At the r²SCAN+rVV10 level, Rb2B2Se7 in C2/c shows a lowest optical vibration at Γ of 28 cm⁻¹ and a highest vibration at Γ, with the longitudinal shift of 663 cm⁻¹. According to r²SCAN+rVV10, TlPb2S2Br in C2/m, monoclinic has a lowest optical vibration at Γ of 26 cm⁻¹ and a highest vibration at Γ, with the longitudinal shift of 261 cm⁻¹. According to r²SCAN+rVV10, PdAl2S4 in I4/m, tetragonal has a lowest optical vibration at Γ of 140 cm⁻¹ and a highest vibration at Γ, with the longitudinal shift of 505 cm⁻¹. According to r²SCAN+rVV10, BaBeF4 in I41/amd has a lowest optical vibration at Γ of 54 cm⁻¹ and a highest vibration at Γ, with the longitudinal shift of 924 cm⁻¹. At the r²SCAN+rVV10 level, RbTlAl2Te4 in I422, tetragonal shows a lowest optical vibration at Γ of 18 cm⁻¹, a highest vibration at Γ, with the longitudinal shift of 342 cm⁻¹ and a mean frequency of the polar vibrations of 20 cm⁻¹. At the r²SCAN+rVV10 level, NaSbTe2 in R-3m, rhombohedral shows a lowest optical vibration at Γ of 65 cm⁻¹ and a highest vibration at Γ, with the longitudinal shift of 183 cm⁻¹. At the r²SCAN+rVV10 level, Rb2ZrAs2 in Ibam shows a lowest optical vibration at Γ of 45 cm⁻¹ and a highest vibration at Γ, with the longitudinal shift of 295 cm⁻¹. At the r²SCAN+rVV10 level, NaAsS2 in P21/c, monoclinic shows a lowest optical vibration at Γ of 29 cm⁻¹ and a highest vibration at Γ, with the longitudinal shift of 430 cm⁻¹. According to r²SCAN+rVV10, KYS2 in R-3m, rhombohedral has a lowest optical vibration at Γ of 112 cm⁻¹ and a highest vibration at Γ, with the longitudinal shift of 323 cm⁻¹. According to r²SCAN+D4, Bi2CdO4 in C2/m, monoclinic has a lowest optical vibration at Γ of 60 cm⁻¹ and a highest vibration at Γ, with the longitudinal shift of 563 cm⁻¹. At the r²SCAN+rVV10 level, BaMg2P2 in P-3m1, trigonal shows a lowest optical vibration at Γ of 108 cm⁻¹, a highest vibration at Γ, with the longitudinal shift of 372 cm⁻¹ and a mean frequency of the polar vibrations of 166 cm⁻¹. According to r²SCAN+rVV10, Li3Sn2Cl7 in P1 has a lowest optical vibration at Γ of 25 cm⁻¹, a highest vibration at Γ, with the longitudinal shift of 413 cm⁻¹ and a mean frequency of the polar vibrations of 51 cm⁻¹. According to r2SCAN meta-GGA, Mg3In in Fm-3m, cubic has a lowest optical vibration at Γ of 123 cm⁻¹ and a highest vibration at Γ, without the longitudinal shift of 235 cm⁻¹. At the r²SCAN+rVV10 level, CsIO2F2 in Cmcm, orthorhombic shows a lowest optical vibration at Γ of -32 cm⁻¹ and a highest vibration at Γ, with the longitudinal shift of 862 cm⁻¹. According to r²SCAN+rVV10, KBeBO3 in P63/m, hexagonal has a lowest optical vibration at Γ of 17 cm⁻¹ and a highest vibration at Γ, with the longitudinal shift of 1431 cm⁻¹. At the r²SCAN+rVV10 level, Sr2PbSe3 in P-3m1 shows a lowest optical vibration at Γ of 45 cm⁻¹ and a highest vibration at Γ, with the longitudinal shift of 201 cm⁻¹. According to r²SCAN+rVV10, Cs3VTe2S2 in Fmm2, orthorhombic has a lowest optical vibration at Γ of 29 cm⁻¹ and a highest vibration at Γ, with the longitudinal shift of 513 cm⁻¹. At the r²SCAN+rVV10 level, NaBeF3 in P-1 shows a lowest optical vibration at Γ of 51 cm⁻¹ and a highest vibration at Γ, with the longitudinal shift of 1040 cm⁻¹. According to r²SCAN+rVV10, HgGeTe5 in I-4, tetragonal has a lowest optical vibration at Γ of 26 cm⁻¹ and a highest vibration at Γ, with the longitudinal shift of 223 cm⁻¹. According to r²SCAN+rVV10, Na3RhF6 in Fm-3m, cubic has a lowest optical vibration at Γ of -141 cm⁻¹ and a highest vibration at Γ, with the longitudinal shift of 647 cm⁻¹. According to r²SCAN+rVV10, RbI2Br in Pnma has a lowest optical vibration at Γ of 35 cm⁻¹ and a highest vibration at Γ, with the longitudinal shift of 179 cm⁻¹. At the r²SCAN+rVV10 level, LiAlSiO4 in P6422, hexagonal shows a lowest optical vibration at Γ of -34 cm⁻¹ and a highest vibration at Γ, with the longitudinal shift of 1139 cm⁻¹. According to r²SCAN+D4, LaZnGeI in P-3m1 has a lowest optical vibration at Γ of -15 cm⁻¹ and a highest vibration at Γ, with the longitudinal shift of 212 cm⁻¹. At the r²SCAN+rVV10 level, Th2GeN2Te2 in R-3m, rhombohedral shows a lowest optical vibration at Γ of 65 cm⁻¹, a highest vibration at Γ, with the longitudinal shift of 610 cm⁻¹ and a mean frequency of the polar vibrations of 121 cm⁻¹.